First-principles data

## RuP2O7 (P-1)
r2SCAN shifted to the HSE06 gap results
calculated onset energy in excess of the band gap Eg: 0.03 eV
photon energy at which the direct absorption coefficient reaches 10 μm⁻¹: 3.21 eV
direct absorption coefficient at 589 nm: 0.00 per μm
ideal solar cell efficiency η (thickness L = 0.5 μm, direct absorption): 12.7 %